Calculated properties

At the PBEsol level, Ag2InGaO4 (Pmma) shows a lowest zone-center optical phonon frequency (negative if imaginary) of 30.82 cm-1.

According to HSEsol, In2Se (P-3m1) (-1.5% biaxial strain in the (11-20) plane, other dimensions held) has a lowest zone-center optical phonon frequency (negative if imaginary) of 87.32 cm-1.

At the r2SCAN level, Li<sub>3</sub>YSc<sub>2</sub>S<sub>3</sub>Te<sub>3</sub> (P31m) (ε<sub>biax</sub> = -0.8% in the (10-10) plane) shows a lowest zone-center optical phonon frequency (negative if imaginary) of 67.54 cm-1.

At the MACE-MPA-0+D3(BJ) (machine-learned potential) level, InGa5Bi6 (P3m1) shows a lowest zone-center optical phonon frequency (negative if imaginary) of 18.26 cm-1.

At the r2SCAN+D3(BJ) level, AuNO<sub>2</sub>F<sub>6</sub> (P2/m) shows a lowest zone-center optical phonon frequency (negative if imaginary) of 40.37 cm-1.

According to PBEsol, FeB (P-6m2) has a lowest zone-center optical phonon frequency (negative if imaginary) of 581.1 cm-1.

At the PBEsol level, sodium aluminum molybdate (P-3m1) shows a lowest zone-center optical phonon frequency (negative if imaginary) of 47.85 cm-1, a relative permittivity ε<sub>r</sub> (electronic contribution, averaged over directions) of 3.300 and a n<sub>∞</sub> (orientational average) of 1.817.

According to PBEsol, B<sub>2</sub>Al<sub>4</sub>Sb<sub>5</sub>As (P3m1) has a lowest zone-center optical phonon frequency (negative if imaginary) of 34.21 cm-1.

According to LDA, open-framework silicon (Si24) (Cmcm) ((010) plane strained biaxially by +1%, remaining dimensions unchanged) has a lowest zone-center optical phonon frequency (negative if imaginary) of 57.79 cm-1.

According to HSE06+D3, CaAgTeCl (R-3m) has a lowest zone-center optical phonon frequency (negative if imaginary) of 37.04 cm-1.

According to HSE06, Cs2TiSe3 (Cmcm) (+1% biaxial strain in the (010) plane) has a lowest zone-center optical phonon frequency (negative if imaginary) of 31.26 cm-1.

According to GFN1-xTB (tight binding), ordered In<sub>0.25</sub>Ga<sub>0.75</sub>P<sub>0.75</sub>As<sub>0.25</sub> (Amm2) (ε_[001] = -0.5%, uniaxial) has a lowest zone-center optical phonon frequency (negative if imaginary) of 49.36 cm-1.